Calculated properties

With PBEsol, we obtain for MgScCu4 in F-43m, #216 an average DOS within approximately ±0.2 eV of the Fermi level of 0.529 states/eV per atom, a Voigt–Reuss–Hill shear modulus of 58.00 GPa, an E_VRH of 149.1 GPa, a single-crystal elastic constant C11 of 174.9 GPa, a single-crystal elastic constant C12 of 86.43 GPa and a single-crystal elastic constant C44 of 69.52 GPa.